Compound & Space group & Theory & Result & expt. \\
\hline
Pb2NiUS5 & Cmc2_1 & r2SCAN & ρλ along the worst axis 573 ×10⁻¹⁶ Ω m²; current spin polarization 100 % & - \\
PtS4F & P-1 & r2SCAN+rVV10 & 24 component of the elastic stiffness tensor in Voigt notation -5.8 GPa; 25 component of the elastic stiffness tensor in Voigt notation 2.9 GPa; 26 component of the elastic stiffness tensor in Voigt notation -3.7 GPa; 34 component of the elastic stiffness tensor in Voigt notation -0.8 GPa; 35 component of the elastic stiffness tensor in Voigt notation -2.9 GPa; 36 component of the elastic stiffness tensor in Voigt notation 0.3 GPa & - \\
Rh2O3(II)-type gallia & - & r2SCAN shifted to the HSE06 gap & refractive index along the a axis at 589 nm 1.99; refractive index along the b axis at 589 nm 2.00; nc(589 nm) 2.00 & Ga2O3 (C2/m): refractive index 1.92 (at 589 nm) \\
NbVO4 & P2_1/c & r2SCAN+U shifted to the HSE06 gap & theoretical excess of the optical onset over the energy gap 0.05 eV; E_onset (direct absorption, α = 10/μm) 2.76 eV; coefficient of direct absorption for 589 nm light 0.00 per μm; photovoltaic efficiency limit of a 0.5 μm film from direct optical transitions 11.5 % & - \\
Ti3CuAl3Ge2 & P-62m & r2SCAN & zz component of the Ge electric-field-gradient tensor in its principal axis system -3.30 ×10²¹ V/m²; ηQ(Ge) 0.00; absolute value of the nuclear quadrupole coupling constant of germanium 15.6 MHz; highest NQR transition frequency for Ge 2.61 MHz & - \\
Hf2Ni4GaAl & P-3m1 & r2SCAN & imaginary part of the interband dielectric function at 0.5 eV 21; imaginary part of the interband dielectric function at 0.75 eV 27; imaginary part of the interband dielectric function at 1 eV 27; imaginary part of the interband dielectric function at 1.25 eV 20; imaginary part of the interband dielectric function at 1.5 eV 17; imaginary part of the interband dielectric function at 2 eV 11 & - \\
La6Ge2SiTe3 & C2/m & r2SCAN+rVV10 & λ_dip (reflectance) 620 nm; dip reflectivity R_dip 29 % & - \\
Fe(C4H4N8)(SCN)2·2H2O & P-1 & r2SCAN+rVV10 & compression modulus 28 GPa & - \\